With DFT-PBE, we obtain for a 2D form of Mo3Te2Se4 a formation energy per atom of -0.54 eV per atom.